{"compound": "HoCCl", "space_group": "C2/m", "method": "r²SCAN+rVV10", "energy of formation [eV/atom]": -1.56}
{"compound": "Si2CN2H2", "space_group": "Cmc21", "method": "r²SCAN", "energy of formation [eV/atom]": -0.74}
{"compound": "Mg3Au2Bi", "space_group": "P4/mmm, No. 123", "method": "r²SCAN", "energy of formation [eV/atom]": -0.43}
{"compound": "HfTiSi", "space_group": "I4/mmm, No. 139", "method": "r²SCAN", "energy of formation [eV/atom]": -0.78}
{"compound": "Sr4N2HBr", "space_group": "R-3m", "method": "HSE06", "energy of formation [eV/atom]": -0.98}
{"compound": "A15 Zr3Hg", "method": "PBEsol", "energy of formation [eV/atom]": -0.27}
{"compound": "TaP2", "space_group": "C2/m, No. 12", "method": "r²SCAN+rVV10", "energy of formation [eV/atom]": -0.77}
{"compound": "Ti4InB4C", "space_group": "R3m, No. 160", "method": "r²SCAN", "energy of formation [eV/atom]": -0.92}
{"compound": "Hg2GeS4", "space_group": "I-42m, No. 121", "method": "r²SCAN", "energy of formation [eV/atom]": -0.30}
{"compound": "SnSiF6", "space_group": "P1, No. 1", "method": "PBEsol", "energy of formation [eV/atom]": -2.83}
{"compound": "MgRh3B4", "space_group": "P6_3/m, No. 176", "method": "r²SCAN", "energy of formation [eV/atom]": -0.38}
{"compound": "Dy2Ge2O7", "space_group": "P2_1/c, No. 14", "method": "r²SCAN", "energy of formation [eV/atom]": -2.81}